Computed values

Crystal & Space group & Theory & Result \\
\hline
Mg₆PtAg₂ & P3̄m1 & r2SCAN meta-GGA & bulk resistivity times mean free path along the axis where the product is largest 12.1 ×10⁻¹⁶ Ω m² \\
Fe₆RhSi & P4/mmm & r2SCAN meta-GGA & average QTAIM atomic volume of Fe 11.1 Å^3; average QTAIM atomic volume of Rh 16.1 Å^3; average QTAIM atomic volume of Si 14.1 Å^3 \\
TiCuSn & I4/mmm & r2SCAN meta-GGA & number of 3d electrons per titanium atom in filled states 3.0; centre of gravity of the occupied Ti 3d states with respect to the Fermi energy -1.47 eV; number of 3d electrons per copper atom in filled states 9.7; centre of gravity of the occupied Cu 3d states with respect to the Fermi energy -3.20 eV; number of 5s electrons per tin atom in filled states 1.4; centre of gravity of the occupied Sn 5s states with respect to the Fermi energy -8.01 eV \\
SrPt₂Zn₂ & I4/mmm & r2SCAN meta-GGA & elastic modulus c11 132 GPa; elastic modulus c12 64.8 GPa; elastic modulus c13 94.5 GPa; elastic modulus c33 144 GPa; elastic modulus c44 34.9 GPa; elastic modulus c66 23.7 GPa \\